DFT results

| Compound | Symmetry | Case | Theory | Result |
|---|---|---|---|---|
| Cs4Ca4AsPSb2 | Aem2 | at 3 GPa | r2SCAN meta-GGA | longest distance from Cs to its first shell of neighbours 4.600 Å; change in volume -10.97 % |
| Cs3NbO4 | Imm2, No. 44 | (001) in-plane biaxial strain of -0.75% | HSE06 hybrid DFT | longest distance from Cs to its first shell of neighbours 3.093 Å; strain normal to the (001) plane 0.573 % |
| CsAlS2 | C2/c, No. 15 | -1.5% axial strain in the [010] direction | HSE06 hybrid DFT | longest distance from Cs to its first shell of neighbours 3.776 Å; mean transverse strain 0.363 % |
| Cs2Li2RhO4 | Immm, No. 71 | - | r2SCAN meta-GGA | longest distance from Cs to its first shell of neighbours 3.741 Å |
| Cs2Rh2NiS4 | Cmme, No. 67 | (001) in-plane biaxial strain of -2.4% | HSE06 hybrid DFT | longest distance from Cs to its first shell of neighbours 4.153 Å |
| Cs2AlGaC4O12 | P-1 | - | r2SCAN meta-GGA | longest distance from Cs to its first shell of neighbours 3.083 Å |
| Cs2NaLi2Br5 | P1, No. 1 | - | DFT (PBEsol) | longest distance from Cs to its first shell of neighbours 3.703 Å |